Computed values

formula; symmetry; system; theory; result
Cs4HgTeF4; P3m1; -; rev-vdW-DF2; E_f -2.2 eV atom⁻¹
Mg2AlB6; P6/mmm; -; r²SCAN, from the optical spectrum; conduction-electron plasma energy 6.46 eV
YBi2O4Cl; P4/mmm; gap: HSE06, wavelength: 589, thickness: 500; HSE06 (with PBE's spin-orbit coupling added); calculated band gap indirectness with SOC (E_dir − E_g) 0.41 eV
mercury diiodate (Hg(IO3)2); P3; -; HSE06; calculated band gap E_g 4.2 eV
Ag2ScInF12; P-1; -; HSE06; calculated lowest direct bandgap 2.64 eV
La2MgSi2Te2; R-3m; -; r2SCAN; volume 26 Å³ per atom
Rb2KSbCl6; Fm-3m; -; r²SCAN+rVV10; E_f -1.8 eV atom⁻¹
ScCl2F; Immm; -; r²SCAN, of the electrons alone, at long wavelengths; "refractive index n 1.710; optical birefringence 0.254"